Simulation summary

| formula | observed | theory | room-temperature resistivity [μΩ·cm] |
|---|---|---|---|
| A15 W | resistivity 200 μΩ cm (β-W (A15), metastable phase stabilised by small amounts of oxygen) | DFT-r2SCAN | 13 |